{"compound": "ZnTiN2", "space_group": "Pna21", "system": "In substituting for Ti, 1 in 8", "method": "DFT (r2SCAN)", "lattice constant a [Å]": 5.701, "b-axis length [Å]": 6.579, "cell length c [Å]": 5.191, "⟨dNN⟩ (dopant site, 4-fold coordination) [Å]": 2.127, "relative change in volume per atom [%]": 1.724}
{"compound": "Al1 In7 Se8", "space_group": "Cm, #8", "method": "r²SCAN+D3(BJ)", "CBM effective mass [m_e]": 0.14}